Calculated properties

According to PBE0-D3(BJ)//ωB97X-D3(BJ), gaseous NiH(iPr-amd)⁺ (quartet, cation of: (N,N'-diisopropylacetamidinato)hydridonickel) (remark: the doublet is spin-contaminated, so the true gap may differ much; a ground state's spin is unsure) has an E$_{el}$(doublet) − E$_{el}$(quartet) of 0.17 eV.